Computed values

## GdGa₃O₆ (space group R3)
HSE06 results
maximum atom-resolved spin moment: 6.911 μ_B

## Pd₂B (space group Pnnm), under uniaxial strain of +2% in the [001] direction, other dimensions fixed
PBEsol results
mean density of states in a window of roughly ±0.2 eV centred on E_F: 0.279 states/eV per atom
strain energy E_s: 3.971 meV atom⁻¹
σ_uniaxial (tensile > 0): 5.059 GPa

## Hf₃SnS₈ (space group P2)
PET-OMAD-S (machine-learned potential) results
bulk elastic modulus: 79 GPa

## SnGe₄ (space group Imma)
PBEsol results
bulk elastic modulus: 60 GPa

## Ca₃Hf₂PbO₉ (space group P3̄m1)
PBEsol results
minimum optical phonon frequency ω_min at the Γ point (imaginary modes negative): -215.6 1/cm
relative permittivity ε_r (electronic contribution, averaged over directions): 4.553
zero-frequency electronic refractive index (directional average): 2.134
birefringence (n_e − n_o): 0.008

## Al₃GaSe₈ (space group P1)
rVV10 results
directionally averaged hole effective mass (harmonic mean): 2.006 m_0
G_Hill: 12.04 GPa
VRH-averaged elastic modulus E: 30.71 GPa
maximum zone-centre vibrational frequency of the computational cell: 418.7 1/cm
E_mix (ref. GaSe₂ and AlSe₂, both P1̄): 1.099 meV atom⁻¹
isotropic Poisson ratio (VRH): 0.276

## MgSnSe2 (space group R-3m)
PET-OMAD-S (machine-learned potential) results
mean atomic volume: 23 Å3/atom

## anti-ThCr2Si2-type Gd₂BiO₂, +1% [001] uniaxial strain
PBEsol results
remark: without LO-TO splitting
highest phonon wavenumber at q = 0 (without LO–TO splitting): 506 1/cm

## SrPb5Si2Cl4 (space group C2/m)
HSE06 results
calculated bandgap energy: 0.0 eV

## TaRe₂MoP₄ (space group P3m1)
HSE06 results
mean density of states in a window of roughly ±0.2 eV centred on E_F: 0.404 states/eV per atom

## ZrHf2SSe5 (space group P3m1), at 0.5 GPa
rVV10 results
calculated minimum vertical band gap: 0.886 eV

## Ti3ReNi2 (space group P4/mmm)
MACE-MPA-0 (machine-learned potential) results
remark: without LO-TO splitting
highest phonon wavenumber at q = 0 (without LO–TO splitting): 273 1/cm

## Al7P2AsSb4 (space group R3m)
r2SCAN results
directionally averaged hole effective mass (harmonic mean): 0.270 m_0

## wolframite-type MgWO4 (space group P2/c), +3.38% shear strain between [100] and [010]
r2SCAN results
static relative permittivity: 13
lab value: unstrained MgWO4 (P2/c): static permittivity = 18 (298 K, eps22 component, 5-500 kHz)

## Ge₃C (space group P6₃mc)
PET-MAD-S 1.6 (machine-learned potential) results
mean atomic volume: 17 Å3/atom

## Ra₃CaO₄ (space group Cmmm)
PET-MAD-S 1.6+D3(BJ) (machine-learned potential) results
remark: without LO-TO splitting
highest phonon wavenumber at q = 0 (without LO–TO splitting): 381 1/cm